ordered Fe<sub>3</sub>Ge<sub>0.5</sub>Si<sub>0.5</sub> [P4/mmm, #123] by r2SCAN meta-GGA → formation enthalpy -0.11 eV atom⁻¹
La<sub>2</sub>AlSe<sub>5</sub> [Cm, #8] by r2SCAN+rVV10 → formation enthalpy -1.81 eV atom⁻¹
La2SbO5 [P21/c], no spin by r2SCAN+rVV10 → formation enthalpy -2.97 eV atom⁻¹
Sr<sub>2</sub>TaMoO<sub>6</sub> [I4/m, #87] by r2SCAN meta-GGA → formation enthalpy -2.98 eV atom⁻¹
ordered Zr<sub>0.5</sub>Ti<sub>0.5</sub>Mn<sub>2</sub> [P6<sub>3</sub>mc, #186] by DFT (PBEsol) → formation enthalpy -0.21 eV atom⁻¹
Fe17Ti7O32 [P1] by r2SCAN+U → formation enthalpy -2.17 eV atom⁻¹
GaTi<sub>3</sub>N<sub>4</sub> [R3m, #160] by r2SCAN meta-GGA → formation enthalpy -1.44 eV atom⁻¹
wurtzite LaN [P63mc] by r2SCAN meta-GGA → formation enthalpy -1.50 eV atom⁻¹ [experiment: LaN (NaCl type, Fm-3m): formation enthalpy = -72 kcal/mol]